{"formula": "4H-silicon carbide", "case": "Ga at an interstitial site, lowest-energy state along the hop path", "xc": "r²SCAN", "remark": "a rival form or path lies close; not checked against measurements", "relaxation volume in charge state +3 with the Fermi level at the valence band maximum [Å3]": 12.8, "ΔV_rel (q = +3, EF = EC) [Å3]": 13.9}
{"formula": "diamond cubic Si", "sg": "Fd-3m", "case": "interstitial Co, in the lowest form on its migration path", "xc": "r²SCAN", "remark": "this method missed its lab check", "relaxation volume in charge state +1 with the Fermi level at the valence band maximum [Å3]": 2.8, "ΔV_rel (q = +1, EF = EC) [Å3]": 0.0}
{"formula": "w-aluminum nitride", "case": "B-for-Al substitution neighboring H at an interstitial site, lowest-energy structure taken separately for each charge", "xc": "DD-r2SCAN", "remark": "not checked against measurements", "relaxation volume in charge state -1 with the Fermi level at the valence band maximum [Å3]": -1.7, "ΔV_rel (q = -1, EF = EC) [Å3]": -8.7, "linear strain dependence of the formation energy under in-plane biaxial tension on (001), defect charge -1, Fermi level pinned at the valence band edge [meV/%]": -94, "dE_f/dε for uniaxial stress ∥ [100] (ε > 0 in tension, q = -1, EF = E_VBM, min. over orientations) [meV/%]": -67, "maximum strain derivative of the defect formation energy over orientations, uniaxial tension along [100], charge state -1, Fermi level at the VBM [meV/%]": 34}
{"formula": "orthorhombic HfO2 (hafnia)", "sg": "Pca2_1", "case": "C at an interstitial site, lowest-energy state along the hop path", "xc": "PBEsol", "remark": "a rival form or path lies close; not checked against measurements", "relaxation volume in charge state +4 with the Fermi level at the valence band maximum [Å3]": 12.4, "ΔV_rel (q = +4, EF = EC) [Å3]": 19.7}
{"formula": "wurtzite gallium nitride", "sg": "P6_3mc", "case": "P-for-N substitution neighboring a N vacancy, lowest-energy structure taken separately for each charge", "xc": "DD-r2SCAN", "remark": "not checked against measurements", "relaxation volume in charge state +1 with the Fermi level at the valence band maximum [Å3]": 13.1, "ΔV_rel (q = +1, EF = EC) [Å3]": 19.1, "linear strain dependence of the formation energy under in-plane biaxial tension on (001), defect charge +1, Fermi level pinned at the valence band edge [meV/%]": -236, "dE_f/dε for uniaxial stress ∥ [100] (ε > 0 in tension, q = +1, EF = E_VBM, min. over orientations) [meV/%]": -110, "maximum strain derivative of the defect formation energy over orientations, uniaxial tension along [100], charge state +1, Fermi level at the VBM [meV/%]": -44}